Computed values

Compound, Symmetry, Method, Result
monoclinic As2 Cu1 O8 Sr2, "C2/m, monoclinic", r2SCAN, "electron effective mass m_n* (density of states) 11 m_0; N_c at 300 K 8.8e+20 cm^-3; separation between the lowest conduction band and the next one of the same spin 1.71 eV; hole effective mass 12 m_0; m*_DOS,h 9.2 m_0; N_V (300 K) 7e+20 cm^-3"
CH2N6O2, P-1, r2SCAN+rVV10, "electron effective mass m_n* (density of states) 7.4 m_0; N_c at 300 K 5e+20 cm^-3; energy offset of the second conduction band from the first 0.05 eV; hole effective mass 45 m_0; m*_DOS,h 20 m_0; N_V (300 K) 2.3e+21 cm^-3"
rhombohedral H2 K1 Rb1, "R-3m, rhombohedral", r2SCAN, "electron effective mass m_n* (density of states) 1.2 m_0; N_c at 300 K 3.3e+19 cm^-3; energy offset of the second conduction band from the first 1.78 eV; hole effective mass 1.4 m_0; m*_DOS,h 3.9 m_0; N_V (300 K) 1.9e+20 cm^-3"
rhombohedral Dy6 O12 Te1, "R-3, rhombohedral", r2SCAN, "electron effective mass m_n* (density of states) 0.79 m_0; N_c at 300 K 1.8e+19 cm^-3; energy offset of the second conduction band from the first 1.90 eV; hole effective mass 3.8 m_0; m*_DOS,h 11 m_0; N_V (300 K) 9.6e+20 cm^-3"